Within RPBE//rev-vdW-DF2, CCCH₂CH₂CHO/Ir(100) (remark: the same calculation in rev-vdW-DF2 missed its lab check) is found to have a formation energy relative to CH₄(g), H₂O(g) and H₂(g) of 6.24 eV.